Calculated properties

RPBE gives a single Co adatom on Pt(111) under 3% of biaxial tension (remark: not checked against measurements) a hopping diffusion barrier in the easiest direction of 0.269 eV.

HSE06-D3(BJ)//r2SCAN+rVV10 with a ωB97M-V cluster correction predicts that the reaction O-Y(C5H5)2* + H2O → O-Y(C5H5)(OH)* + CpH (co-reactant's ligand exchange; following O-H* + YCp3 → O-Y(C5H5)2* + CpH; the grafted Y is bonded to one O and one OH of the surface) on hydroxylated α-cristobalite SiO2(101) (single silanols, 4.9 OH/nm²) (1.63 nm² surface cell) (remark: not checked against measurements; includes a rearrangement of the surface) has an adsorption energy before reaction (negative if bound) of -1.01 eV.

LAK on r2SCAN geometries gives SiGe (F-43m) with O on 1.56% of the Ge sites (3.7×10²⁰ cm⁻³) (ordered alloy, periodic array of neutral dopants, at the undoped r2SCAN lattice, site symmetry mm2, no spin-orbit coupling) (remark: not checked against measurements) a dopant scattering potential for electrons (rms matrix element times cell volume, between states 0.57 Å⁻¹ apart and 0.04 eV from the band edge) of 8 eV Å³.

DD-PBE0 on HSE06 geometries gives the Y-Y pair (Y_Al–Y_Al) in α-Al2O3 (R-3c, rhombohedral) (charge -1, spin 1/2, about C1 symmetry, nucleus: Al with 6 O at 1.79 to 2.05 Å, 4.91 Å from the atom with the most spin) (remark: the isotropic part lacks core polarization) an isotropic ²⁷Al hyperfine coupling a of 45.0 MHz and an axial ²⁷Al hyperfine coupling b (A∥ = a + 2b) of 1.97 MHz.

ωB97M-V/SMD//B3LYP-D4 predicts that the aqueous reaction H2O + C6H10O3Si2 (SMILES O[Si](O)(O[SiH3])c1ccccc1) → SiH3(OH) + C6H8O3Si (SMILES O[Si](O)(O)c1ccccc1) (undissociated molecules at 1 mol/L in pure water, no explicit solvent) (remark: checked against only a few measurements) has a Gibbs energy of reaction at 25 °C of 5.7 kJ/mol and an electronic energy of reaction of 20.5 kJ/mol.

r2SCAN+rVV10 predicts that Al,V-codoped polar orthorhombic ZrO2 (Pca2₁) with 3.12% Al and 3.12% V on the cation sites (no applied stress, one SQS realization with cell contents Zr30AlVO64) has a mean static permittivity (at fixed strain) of 28.7, a static permittivity along the long axis a (at fixed strain) of 23.6, a static permittivity along b (at fixed strain) of 30.7 and a static permittivity along the polar axis c (at fixed strain) of 31.8.

PBEsol predicts that AlN, layered hexagonal, buckling suppressed by constraint, cation-site dopants Mg (16.7%) and Hf (16.7%) (ε_xx = ε_yy = -3% referred to the wurtzite phase's (0001) plane, one SQS realization, Al32Mg8Hf8N48) (remark: not checked against measurements) has an energy relative to the wurtzite film of 447.2 meV per formula unit.

r²SCAN gives an isolated [100] wire in vacuum, 1.06 nm in diameter, of Os2Al3 (I4/mmm, tetragonal) (modeled as a periodic Al12Os8 cell of 20 atoms) (remark: this method missed its lab check on elements' work functions; magnetic here, unlike the bulk, perhaps spuriously) a work function of 4.27 eV.

r²SCAN predicts that an O atom (bonded to 3 In and 1 Zn; 3.82 Å from the defect) at interstitial H (charge +1; as a hydroxyl; nearest metals Zn at 2.5 Å, In at 2.6 Å, In at 2.7 Å, In at 2.9 Å and In at 3.1 Å) in non-crystalline In-Zn oxide of metal composition In:Zn = 5:1 (remark: such values missed their lab check; a learned potential made the glass) has a quadrupole coupling C_Q of ¹⁷O of -2.50 MHz and a field-gradient asymmetry η of 0.16.

DD-RSH-CAM gives a substitutional Ca impurity at the Y site (Ca_Y) in YAG (Y3Al5O12) (remark: a lower state may be missing; a charge may not be stable; the host's gap may be too wide; this method missed its lab check) a transition level above valence band (0/-1) of 2.06 eV and a transition level below conduction band (0/-1) of 6.02 eV.

B2GP-PLYP-D3(BJ)//ωB97X-D3(BJ) predicts that gaseous V(NHMe)4 (name: tetrakis(methylamido)vanadium) (remark: not checked against measurements; spin-contaminated) has an anion vertical detachment energy of 0.69 eV.

one-shot HSE06 on r2SCAN+rVV10 orbitals and geometries predicts that a free-standing (-111) slab of monoclinic (P21/c) HfO2 with 6 cation layers (with 2 H2O taken up on each face, doped with 1 Si for Hf per 44 Å² cell, dopants in the outermost cation layer) (remark: not checked against measurements; includes a lasting rearrangement of the host; sensitive to the arrangement of H; the k-mesh can miss a band edge) has an ionisation energy (face near the dopants) of 8.13 eV, an ionisation energy (far face) of 7.25 eV, an electron affinity (face near the dopants) of 2.29 eV, an electron affinity (far face) of 1.42 eV and a calculated band gap (counting any surface states) of 5.83 eV.

LAK on r2SCAN geometries gives a Zn atom (neighbours O at 1.97, 2.00 and 2.01 Å; nearest metal Ga at 2.65 Å; 1.93 Å from the defect) at an O vacancy with one H 4.2 Å away (charge 0; as H on metal; the missing O was bonded to 2 In and 1 Ga; the metals nearest to the vacant site are Ga at 1.9 Å, Zn at 1.9 Å, Zn at 2.3 Å, In at 3.1 Å and Ga at 3.8 Å) in amorphous multicomponent oxide with In, Ga and Zn cations in a mole ratio of 1:3:2 (remark: not checked against measurements; a learned potential made the glass; the isotropic part lacks core polarization; this form is never the stable one in HSE06) an isotropic ⁶⁷Zn hyperfine coupling of 224 MHz, a principal ⁶⁷Zn hyperfine value (smallest in size) of 214 MHz, a principal ⁶⁷Zn hyperfine value (middle in size) of 217 MHz and a principal ⁶⁷Zn hyperfine value (largest in size) of 241 MHz.

DD-RSH-CAM predicts that a substitutional Mn impurity at the Al site (Mn_Al) in MgAl2O4 spinel (Fd-3m, cubic) (remark: this charge state isn't settled) has a distance from the Mn atom to its nearest neighbour, O (charge +4) of 1.88 Å, a displacement of the Mn atom from the lattice site (charge +4) of 0.01 Å, a distance from the Mn atom to its nearest neighbour, O (charge +1) of 1.88 Å, a displacement of the Mn atom from the lattice site (charge +1) of 0.00 Å, a distance from the Mn atom to its nearest neighbour, O (charge 0) of 1.94 Å and a displacement of the Mn atom from the lattice site (charge 0) of 0.00 Å.

r²SCAN predicts that HfO2 (Pca2_1, orthorhombic) (polar orthorhombic structure with a > c > b, pulled along [100], all other stress components relaxed to zero) has a transverse strain (perpendicular to the load and to [010], at 1% tensile strain) of -0.2 %, a transverse strain (perpendicular to the load and to [010], at 2.5% tensile strain) of -0.4 %, a transverse strain (perpendicular to the load and to [010], at 3.8% tensile strain) of -0.5 %, a transverse strain (perpendicular to the load and to [010], at 4.4% tensile strain) of -0.4 % and a transverse strain (perpendicular to the load and to [010], at 5% tensile strain) of -0.3 %.

a mean-field microkinetic model on r2SCAN+rVV10//rev-vdW-DF2 (worse than guessing on published processes) gives thermal-mode ALD of Ti5Si3, step 1 Ti(CH3)Cl3, step 2 SiH2I2, on the Ti5Si3(0001) growth surface with both Si and Ti in the terminating layer (doses: 10 Pa for 2 s then 100 Pa for 10 s, with 5 s purges) (remark: this model missed its lab check; growth from the precursor alone may be false; the model has no sink for the precursor's carbon, so any that stays limits growth; saturation is unsure, as dense layers rebuild the surface; no growth of Ti5Si3, with solid C favoured; that may be false, as this functional puts deposition too far uphill; not yet steady; the outcome rests on a by-product's vapour pressure, which is very unsure) a net Si growth per cycle (200 °C) of 0.00 atoms/nm² and a net Ti growth per cycle (200 °C) of 0.00 atoms/nm².